When tetragonal Au2InGaSe4 [I-42m] is calculated with SevenNet-l3i5 (machine-learned potential), the mean atomic volume is 27.6 A^3/atom.
We ran r2SCAN+D3(BJ)-ATM on tetragonal K2CdSnS4 [I-4] (at 2 GPa) (remark: without LO-TO splitting) and found that its highest phonon wavenumber at q = 0 (without LO–TO splitting) is 372 1/cm.